Calculated properties

| compound | space group | system | functional | lowest optical-branch frequency at the BZ center (negative for an imaginary mode) [cm-1] |
|---|---|---|---|---|
| LaPtPdIn | R3m | - | PBEsol | 72.54 |
| Mg2CdNi3Zn2 | Immm | on the lattice of Mg2CdPd3Zn2 | SevenNet-0 (machine-learned potential) | 43.66 |